{"formula": "gaseous Ir(EtCp)(CO)", "case": "name: carbonyl(ethylcyclopentadienyl)iridium", "xc": "G0W0@ωB97X-D3(BJ)//ωB97X-D3(BJ)", "remark": "not checked against measurements; a ground state's spin is unsure", "ionisation energy of occupied level 25, counted from the highest, degenerate levels grouped [eV]": 20.7, "ionisation energy of occupied level 26, counted from the highest, degenerate levels grouped [eV]": 22.9, "ionisation energy of occupied level 27, counted from the highest, degenerate levels grouped [eV]": 25.0, "ionisation energy of occupied level 28, counted from the highest, degenerate levels grouped [eV]": 27.6, "ionisation energy of occupied level 29, counted from the highest, degenerate levels grouped [eV]": 33.7}
{"formula": "gaseous IrCp(vtms)", "case": "name: (cyclopentadienyl)(vinyltrimethylsilane)iridium", "xc": "G0W0@ωB97X-D3(BJ)//ωB97X-D3(BJ)", "remark": "not checked against measurements", "ionisation energy of occupied level 25, counted from the highest, degenerate levels grouped [eV]": 22.8, "ionisation energy of occupied level 26, counted from the highest, degenerate levels grouped [eV]": 23.3, "ionisation energy of occupied level 27, counted from the highest, degenerate levels grouped [eV]": 27.2}
{"formula": "gaseous MoCl3(PMe3)2", "case": "name: trichlorobis(trimethylphosphine)molybdenum", "xc": "G0W0@ωB97X-D3(BJ)//ωB97X-D3(BJ)", "remark": "not checked against measurements", "ionisation energy of occupied level 25, counted from the highest, degenerate levels grouped [eV]": 18.5, "ionisation energy of occupied level 26, counted from the highest, degenerate levels grouped [eV]": 22.8, "ionisation energy of occupied level 27, counted from the highest, degenerate levels grouped [eV]": 23.1, "ionisation energy of occupied level 28, counted from the highest, degenerate levels grouped [eV]": 23.1, "ionisation energy of occupied level 29, counted from the highest, degenerate levels grouped [eV]": 25.0}